Simulation summary

We ran r²SCAN+rVV10 on (cyclopentadienyl)trimethoxohafnium adsorbed on a full inhibitor layer of acetic acid (bound by AcOH → C2H3O2* + ½ H2; 7.4 per nm²) on bare W(110) surface (1.48 nm² supercell) and found that its shortest hafnium–carbon distance, from the molecule to an inhibitor is 3.85 Å, its precursor Hf height relative to the top of the undisturbed layer (highest heavy atom) is 3.7 Å and its net Bader charge of the adsorbed molecule is 0.00 e.